Simulation summary

CdTe (cadmium telluride) (F-43m), stretched along [210], otherwise unconstrained by r²SCAN => bond distance r_Cd–Te (bond with the largest elongation, ε_tensile = 12.5%) 2.923 angstrom, bond distance r_Cd–Te (bond with the largest elongation, ε_tensile = 15%) 2.949 angstrom, bond distance r_Cd–Te (bond with the largest elongation, ε_tensile = 17.5%) 2.978 angstrom, bond distance r_Cd–Te (bond with the largest elongation, ε_tensile = 20%) 3.008 angstrom, bond distance r_Cd–Te (bond with the largest elongation, ε_tensile = 22.5%) 3.034 angstrom, bond distance r_Cd–Te (bond with the largest elongation, ε_tensile = 25%) 3.064 angstrom